Compound & System & Method & Remark & Result \\
\hline
vapor-phase ligand metathesis of TiH$_{3}$I with BH$_{3}$ giving TiH$_{4}$ and BH$_{2}$I & - & ωB97X-D3(BJ) & - & Ti-H distance (new bond in the first product) 1.69 Å; Ti-H Mayer bond order (new bond in the first product) 0.97; Hirshfeld charge on the Ti in the first product 0.57 e; B-I distance (new bond in the second product) 2.10 Å; B-I Mayer bond order (new bond in the second product) 1.36; Hirshfeld charge on the B in the second product 0.12 e \\
Si$_{3}$N$_{4}$/GaN structure with polar interfaces & N dangling bond (backed by two Si and one Ga) (charge -1; 1.1 Å into the amorphous Si3N4 from the interface at the Ga face (0001) of GaN; nearest its centre are N at 0.0 Å, Si at 1.7 Å and Si at 1.7 Å) in a stack & PBEsol on HSE06 geometries & atoms' shifts narrowly missed their lab check; one small model of the interface & initial-state N 1s binding-energy shift caused by the defect (one atom 3.3 Å from the defect's centre) -0.42 eV \\
(111) surface of silicon with every outermost atom terminated by a single hydrogen atom & etch step (*Si)3Si(CH3) + HCl(g) → (*Si)2SiCl(CH3) + *SiH (HCl breaking the Si-Si back bond), A$_{cell}$ = 1.15 nm² & transition-state theory on rev-vdW-DF2//r2SCAN+rVV10 & r2SCAN+rVV10 missed its lab check on barriers; a lower path may exist & log10 of the rate of crossing the barrier in s⁻¹ (from the gas at 1 Torr, per free site, 25 °C) -22.5; log10 of the rate of crossing the barrier in s⁻¹ (from the gas at 1 Torr, per free site, 250 °C) -11.6; log10 of the rate of crossing the barrier in s⁻¹ (from the gas at 1 Torr, per free site, 600 °C) -5.6; log10 of the rate constant of crossing the barrier in s⁻¹ (from the adsorbed state, 25 °C) -16.1; log10 of the rate constant of crossing the barrier in s⁻¹ (from the adsorbed state, 250 °C) -4.3 \\
the reaction Si2H6* → 2 SiH3* on Ni/Si-terminated NiSi(111) precovered with 0.6 iPr-dad per nm² & 1.54 nm² cell, iPr-dad: 1,4-diisopropyl-1,4-diazabutadiene & harmonic transition-state theory on optB88-vdW//rev-vdW-DF2 & the same calculation in rev-vdW-DF2 missed its lab check on clean surfaces' barriers; an adsorbed state may be short-lived & log10 of the forward rate constant in s⁻¹ (200 °C) 7.5; log10 of the forward rate constant in s⁻¹ (300 °C) 8.4; log10 of the forward rate constant in s⁻¹ (400 °C) 9.0 \\